First-principles data

V2Nb2C3 (#12) was studied in r2SCAN, where its formation energy from the elements equals -0.66 eV/atom.

LiCdBO3 (P-6) was studied in r2SCAN, where its band center of the strongest IR absorption equals 1226 cm-1, its IR intensity of the most intense mode equals 2463 km/mol, its total integrated IR intensity equals 3989 km/mol and its ω_LO,max equals 1359 cm-1.

InBi2S4Cl (#12) was studied in r2SCAN+rVV10, where its calculated smallest direct gap including spin–orbit coupling (SOC) equals 1.77 eV.

Within r2SCAN+rVV10, BiTlSe2 (#166) is found to have a Bi–Se nearest-neighbor distance of 2.96 Å and a Tl–Se nearest-neighbor distance of 3.24 Å.

Within r2SCAN+SOC, p-type conduction in ZrZnBi2O6 (#146) is found to have a Seebeck coefficient S at room temperature and doping concentration 1e+18 cm⁻³ of 769 uV/K, a Seebeck coefficient S at room temperature and doping concentration 1e+19 cm⁻³ of 570 uV/K, a Seebeck coefficient S at room temperature and doping concentration 1e+20 cm⁻³ of 373 uV/K and a Seebeck coefficient S at room temperature and doping concentration 1e+21 cm⁻³ of 180 uV/K.

Holes in Ba(NH3)(BH4)2 (Pnma) was studied in r2SCAN+SOC (remark: The holes are so heavy that they may hop rather than move in bands, which the calculation assumes), where its Seebeck coefficient S at room temperature and doping concentration 1e+18 cm⁻³ equals 768 uV/K, its Seebeck coefficient S at room temperature and doping concentration 1e+19 cm⁻³ equals 569 uV/K, its Seebeck coefficient S at room temperature and doping concentration 1e+20 cm⁻³ equals 371 uV/K and its Seebeck coefficient S at room temperature and doping concentration 1e+21 cm⁻³ equals 168 uV/K.

Within r2SCAN+SOC, p-type conduction in PdDySb (#186) (remark: The undoped crystal's own electrons and holes change the coefficient by 10 μV/K or more up to 10²⁰ per cm³ at 300 K, up to 10²⁰ at 600 K and up to 10²⁰ at 900 K, and the second set's often at heavier doping and lower temperature too. Those values, of which some even have their sign reversed, hang on the overlap, and on giving electrons and holes the same relaxation time. In the DFT code and without spin-orbit coupling, HSE06 gives these bands no gap) is found to have a Seebeck coefficient S at T = 900 K and doping concentration 1e+18 cm⁻³ of -4 uV/K, a Seebeck coefficient S at T = 900 K and doping concentration 1e+19 cm⁻³ of -3 uV/K, a Seebeck coefficient S at T = 900 K and doping concentration 1e+20 cm⁻³ of 12 uV/K and a Seebeck coefficient S at T = 900 K and doping concentration 1e+21 cm⁻³ of 50 uV/K.

Within HSE06, Cs2Al2Sb2O7 (P-3m1) is found to have an optical dielectric constant of 2.96, a n of 1.72, a refractive index anisotropy (Δn) of 0.079, a sub-bandgap reflectance of 0.070 and an electronic polarizability volume of 24.0 Å³ per formula unit.

Within r2SCAN+U, Fe3B7O13Cl (#161) (for T = 300 K) is found to have a cubic-to-harmonic force ratio in percent at classical thermal displacements of 11, a four-phonon scattering as a percentage of all scattering of heat-carrying phonons of 4 and a coherence contribution to lattice thermal conductivity in percent of 6.

WNiBa2O6 (#225) (for T = 300 K) was studied in r2SCAN+U, where its heat-carrier mean free path (median) equals 27 nm, its median velocity of the phonons responsible for heat conduction equals 2.7 km/s and its median phonon scattering time for heat-carrying modes equals 11 ps.

Within HSE06, the Cu 2p3/2 level in Cu2SiS3 (#36) is found to have a binding energy with respect to the top of the valence band of 929.66 eV.

Within HSE06, the Ba 3d5/2 core level of BaSeS2 (P-421m) is found to have a binding energy with respect to the top of the valence band of 774.95 eV.